Simulation summary

cristobalite-like GeSe2 (space group I-42d), Cd on Ge's site | r2SCAN+rVV10 | Bader charge of the Cd atom in charge state 0 0.79 e | Bader charge of the Cd atom in charge state -2 0.75 e